When Pd$_4$SnPb (space group Pmn2$_1$) is calculated with mBEEF, the near-Fermi-level density of states (DOS, window half-width ≈ 0.4 eV) is 0.382 states/eV per atom.
We ran DFT (LDA) on a neutral In-on-Au antisite (site 2 of 2) in Au4InSb (space group P2/c) (24-atom cell) and found that its near-Fermi-level density of states (DOS, window half-width ≈ 0.4 eV) is 0.355 states/eV per atom.
We ran DFT-HSE06 on I incorporated on the S sublattice in V$_5$S$_4$ (space group I4/m) (1 out of 12) and found that its near-Fermi-level density of states (DOS, window half-width ≈ 0.4 eV) is 0.410 states/eV per atom.
We ran r2SCAN+rVV10 on a neutral Zr vacancy defect (next to 6 Te) in Zr$_3$Se$_2$Te$_4$ (space group P$\bar{3}$m1) (supercell of 36 atoms) and found that its near-Fermi-level density of states (DOS, window half-width ≈ 0.4 eV) is 0.352 states/eV per atom.
We ran r2SCAN+D3(BJ)-ATM+SOC on Ru$_2$Zn$_{11}$In (space group C2) (dopants far apart) and found that its near-Fermi-level density of states (DOS, window half-width ≈ 0.4 eV) is 0.357 states/eV per atom.
When a neutral Ni vacancy defect (site 1 of 5) in FeNi$_5$ (space group Amm2) (supercell of 36 atoms) is calculated with DFT-r2SCAN, the near-Fermi-level density of states (DOS, window half-width ≈ 0.4 eV) is 0.970 states/eV per atom, the spin polarisation near the Fermi level is -69.50 %, the total magnetic moment per cell is 37.95 μB and the largest single-site spin moment (m$_{max}$) is 3.080 μB.
We ran DFT-r2SCAN on FeCoNi4S8 (space group I-4m2) and found that its near-Fermi-level density of states (DOS, window half-width ≈ 0.4 eV) is 0.492 states/eV per atom.
When MgCu$_5$ (space group F$\bar{4}$3m) is calculated with SOGGA, the near-Fermi-level density of states (DOS, window half-width ≈ 0.4 eV) is 0.362 states/eV per atom.
We ran DFT-PBEsol on Bi substituting for Sn in Sr2Ni4SnAs3 (space group P-4m2) (1 in 4) and found that its near-Fermi-level density of states (DOS, window half-width ≈ 0.4 eV) is 0.627 states/eV per atom.
When IrSn2 (space group Fm-3m) is calculated with optB88-vdW, the near-Fermi-level density of states (DOS, window half-width ≈ 0.4 eV) is 0.456 states/eV per atom.
We ran LAK on ordered Ru$_5$Si$_{0.5}$Ge$_{0.5}$ (space group C2/m) and found that its near-Fermi-level density of states (DOS, window half-width ≈ 0.4 eV) is 1.003 states/eV per atom.
We ran DFT-PBEsol on a neutral Sc vacancy defect (site 2 of 2) in Sc$_3$Pd$_{12}$Sn (space group P4/mmm) (supercell of 32 atoms) and found that its near-Fermi-level density of states (DOS, window half-width ≈ 0.4 eV) is 0.747 states/eV per atom.